Compound  Space group  Case  Functional  Bader partial charge q on one nitrogen atom lying 5.6 Å from the defect center [e]
β-Si3N4  P63/m  P on Si's site next to interstitial O, charge -1  r²SCAN  -2.32